First-principles data

formula & system & theory & remark & ETS(covered) − ETS(clean), both relative to the gas phase [eV] \\
\hline
the reaction CH3OH* → CH2OH* + H* on Ru(10-15) precovered with 2.2 tmm per nm² & 1.35 nm² cell, tmm: trimethylenemethane & optB88-vdW//rev-vdW-DF2 & the same calculation in rev-vdW-DF2 missed its lab check on clean surfaces' barriers; the layer has a lower arrangement that the search missed; the barrier may be far too high, as the path may not begin at the reactant's lowest pose; counts from the reactant's rearranged layer; the top may be too high, as its layer is in a higher form than the reactant's; the search may have missed a lower arrangement of the layer & 0.38 \\